- Ti₃Ru (space group P4/mmm, #123): PBEsol cell volume per atom 15.3 A^3/atom
- Mo2NiGa (space group F-43m): PBEsol (remark: without LO-TO splitting) highest-frequency Γ mode without LO–TO splitting 230 1/cm